{"formula": "substitutionally Cl-doped MgZnO₂ (Pmc21), Cl_O on 1.56% of the O sites, 6.6×10²⁰ cm⁻³", "case": "ordered alloy, periodic array of neutral dopants, site beside 2 Mg and 2 Zn, at the undoped r2SCAN lattice, site symmetry m, no spin-orbit coupling", "xc": "r2SCAN meta-GGA", "remark": "not checked against measurements; another form is close in energy, and other methods may prefer it", "number of conduction-band electrons per donor": 1}